Calculated properties

Nb5Si3 (P63/mcm), W substituting for Si, 16.7% W / DFT (PBEsol) / D(E) averaged from about 0.4 eV below to about 0.4 eV above E_F: 0.785 states/eV per atom
In6NPSb4 (Pmm2), tin incorporated on the antimony sublattice (site 1 of 2), 1 in 8 / DFT (PBEsol) / D(E) averaged from about 0.4 eV below to about 0.4 eV above E_F: 0.190 states/eV per atom
Hf2FeIr2CuGa2 (P-4m2), neutral vacant iridium site (site 1 of 2), 32-atom cell / DFT (PBEsol) / D(E) averaged from about 0.4 eV below to about 0.4 eV above E_F: 0.474 states/eV per atom / total spin moment per cell: 0.000 μB / max. atomic spin moment m_s: 0.000 μB
Y5Ru2Au (Fmmm) / r2SCAN+SOC / D(E) averaged from about 0.4 eV below to about 0.4 eV above E_F: 0.744 states/eV per atom
Fe9PtPdNi (Amm2) / DFT (r2SCAN) / D(E) averaged from about 0.4 eV below to about 0.4 eV above E_F: 0.841 states/eV per atom / spin polarization near the Fermi level: -69.35 % / max. atomic spin moment m_s: 2.930 μB
Zr2MoSi2 (P4/mbm), neutral vacant zirconium site, 30-atom cell / hybrid DFT (HSE06) / D(E) averaged from about 0.4 eV below to about 0.4 eV above E_F: 0.368 states/eV per atom
Mg4PtSn (R-3m), indium incorporated on the magnesium sublattice (10-fold site), 3.57% In / DFT (r2SCAN) (remark: doubtful: the k-mesh, or the interpolation on it, may be too coarse) / D(E) averaged from about 0.4 eV below to about 0.4 eV above E_F: 0.358 states/eV per atom
Ag9Ga2Sn16 (Cm), close pair / r2SCAN+SOC / D(E) averaged from about 0.4 eV below to about 0.4 eV above E_F: 0.376 states/eV per atom
W3ReS4Se4 (Pmm2), tellurium incorporated on the selenium sublattice (site 2 of 2), 1 in 8 / r2SCAN+D3(BJ) / D(E) averaged from about 0.4 eV below to about 0.4 eV above E_F: 0.183 states/eV per atom / spin polarization near the Fermi level: 10.46 % / total spin moment per cell: 0.922 μB / max. atomic spin moment m_s: 0.344 μB
Ir2PtCuAl8 (P422), iron incorporated on the copper sublattice, 1 in 4 / DFT (r2SCAN) (remark: doubtful: the cells may differ in a second way, such as a distortion that only some of them made, so their differences needn't come from the stated change) / D(E) averaged from about 0.4 eV below to about 0.4 eV above E_F: 0.330 states/eV per atom
Pt7Sb (Fm-3m), In substituting for Sb, 25% In / DFT-LDA / D(E) averaged from about 0.4 eV below to about 0.4 eV above E_F: 1.002 states/eV per atom
MnNi2Zn (P4/mmm) / DFT (r2SCAN) (remark: doubtful: it relaxed to a cell whose proportions differ from the given one's by over 8%) / D(E) averaged from about 0.4 eV below to about 0.4 eV above E_F: 0.317 states/eV per atom / spin polarization near the Fermi level: -5.72 % / max. atomic spin moment m_s: 3.775 μB
MgCu6Zn6 (P6/mmm) / DFT (r2SCAN) / D(E) averaged from about 0.4 eV below to about 0.4 eV above E_F: 0.265 states/eV per atom
Y2Rh3GaGe4 (P-4m2), cadmium incorporated on the gallium sublattice, 1 in 4 / HISS / D(E) averaged from about 0.4 eV below to about 0.4 eV above E_F: 0.336 states/eV per atom
Pd4In3 (R-3), lead incorporated on the indium sublattice, 1 in 12 / r2SCAN+SOC / D(E) averaged from about 0.4 eV below to about 0.4 eV above E_F: 0.334 states/eV per atom
Mg3Pd12Ag (P4/mmm), neutral vacant magnesium site (site 1 of 2), 32-atom cell / DFT (PBEsol) / D(E) averaged from about 0.4 eV below to about 0.4 eV above E_F: 0.912 states/eV per atom
Ba6Pt2PdAu (R3), neutral Ba vacancy (site 2 of 2), 30-atom cell / DFT (r2SCAN) / D(E) averaged from about 0.4 eV below to about 0.4 eV above E_F: 0.603 states/eV per atom
delta-Pd2Al3 (P-3m1) / DFT (PBEsol) / D(E) averaged from about 0.4 eV below to about 0.4 eV above E_F: 0.247 states/eV per atom
NaPt3O4 (Pm-3n) / hybrid DFT (HSE06) / D(E) averaged from about 0.4 eV below to about 0.4 eV above E_F: 0.114 states/eV per atom
Co2AuCuN (P4/mmm) / DFT-LDA / D(E) averaged from about 0.4 eV below to about 0.4 eV above E_F: 0.942 states/eV per atom / spin polarization near the Fermi level: -46.79 % / max. atomic spin moment m_s: 0.978 μB
Sr2Ag3ZnAl4 (C222), In substituting for Ag (4-fold site), 1 in 9 / DFT (PBEsol) / D(E) averaged from about 0.4 eV below to about 0.4 eV above E_F: 0.452 states/eV per atom
In2Ga2N3As (Cm) / DFT (PBEsol) / D(E) averaged from about 0.4 eV below to about 0.4 eV above E_F: 0.121 states/eV per atom
LaAuSi (P63mc), neutral gold-on-silicon antisite, 24-atom cell / HISS / D(E) averaged from about 0.4 eV below to about 0.4 eV above E_F: 0.401 states/eV per atom
RhCo2Ni3Al6 (P4mm), palladium incorporated on the rhodium sublattice, 1 in 4 / DFT (r2SCAN) / D(E) averaged from about 0.4 eV below to about 0.4 eV above E_F: 0.406 states/eV per atom / spin polarization near the Fermi level: 7.82 % / max. atomic spin moment m_s: 0.697 μB